Simulation summary

[r2SCAN+SOC] BaPt3 (11-20) [R-3m, no. 166], 4.5 Å thick film (remark: doubtful: it includes the strain energy of another functional's geometry): surface energy σ = 1.4 J m⁻²
[HSE06] Ge3O4 (010) [Pbam, no. 55], 20.9 Å thick film: surface energy σ = 0.3 J m⁻²